Calculated properties

1. GaIr₂O₆ (P321): r²SCAN (remark: the magnetic order is undecided) net spin moment 0.00 μB/atom
2. HfTi₄N (C2/c): r²SCAN net spin moment 0.00 μB/atom
3. LaMg₂TaO₆ (Pc): r²SCAN net spin moment 0.00 μB/atom
4. BaSm₆₃ (Fm3̄m): r²SCAN (remark: 4f moments left out) net spin moment 0.00 μB/atom
5. Ba₂Gd₂Co₆B₆Br (I4/mmm): r²SCAN (remark: the magnetic order is undecided) net spin moment 0.00 μB/atom
6. BiFeO₃ (Pcca): r2SCAN+U net spin moment 0.00 μB/atom [experimental value: BiFeO3 (perovskite): saturation moment per atom = 0.01 μB (in a saturating field, 5 K, weak ferromagnetism of canted antiferromagnet, epitaxial film, SQUID magnetometry)]
7. Nd3Cu3Sb4 (I-43d): r2SCAN+rVV10 (remark: 4f moments left out) net spin moment 0.00 μB/atom
8. Cu₂GaBTe₄ (I4̄2m): r2SCAN+rVV10 net spin moment 0.00 μB/atom
9. Zr₈W₁₆O₆₃Se (R3): r²SCAN net spin moment 0.00 μB/atom
10. Zn(NH2)F (P212121): r2SCAN+rVV10 net spin moment 0.00 μB/atom
11. Cu6InO8 (Fm-3m): r²SCAN net spin moment 0.06 μB/atom
12. Ti2FeCd2 (I4/mmm): r²SCAN (remark: the magnetic order is undecided) net spin moment 0.00 μB/atom